First-principles data

[rev-vdW-DF2] elementary step AlH(CH3)2* → Al(CH3)2* + H* on NiAl(110) (Al/Ni termination, CH2CHCH2 precoverage 3.2 nm⁻²), simulation cell of 0.94 nm² in the surface plane: Al-H distance in the transition state (breaking bond) = 3.21 Å, magnitude of the transition state's imaginary frequency (rigid slab) = 191 cm-1, net Bader charge on the adsorbate in the transition state = -0.05 e, zero-point correction to the forward barrier = -0.05 eV
[rev-vdW-DF2] reaction AlH3(N(CH3)3)* → AlH2(N(CH3)3)* + H* on Ir(111) precovered with 1.9 hfac per nm², 1.61 nm² cell, hfac: hexafluoroacetylacetonate: Al-H distance in the transition state (breaking bond) = 3.04 Å, magnitude of the transition state's imaginary frequency (rigid slab) = 191 cm-1, net Bader charge on the adsorbate in the transition state = 1.66 e, zero-point correction to the forward barrier = -0.07 eV
[rev-vdW-DF2] the reaction AlH2(acac)* → AlH(acac)* + H* on Al/Ru-terminated RuAl(110), acac: acetylacetonate: Al-H distance in the transition state (breaking bond) = 2.46 Å, magnitude of the transition state's imaginary frequency (rigid slab) = 399 cm-1, net Bader charge on the adsorbate in the transition state = 0.62 e, zero-point correction to the forward barrier = -0.05 eV
[rev-vdW-DF2] AlH(CH3)2* → Al(CH3)2* + H* on Cl-precovered Al/Co-terminated CoAl(110) (6.6 Cl/nm²), simulation cell of 0.91 nm² in the surface plane: Al-H distance in the transition state (breaking bond) = 2.29 Å, magnitude of the transition state's imaginary frequency (rigid slab) = 275 cm-1, net Bader charge on the adsorbate in the transition state = 0.33 e, zero-point correction to the forward barrier = -0.04 eV